Calculations on CSi2 (Imm2) with r²SCAN yield a crystallographic density Dx of 2.924 g/cc, an average nearest-neighbour interatomic distance of 1.978 Å, an a of 3.208 Å, a cell parameter along the b axis of 10.09 Å, a c-axis length of 4.786 Å and a ⟨dNN⟩ (C site, 4-fold coordination) of 1.929 Å.